WC predicts that Cd2Pb4S3Se3 (P1) (remark: doubtful: it includes the strain energy of another functional's geometry) has a ΔEf of -0.6 eV atom⁻¹.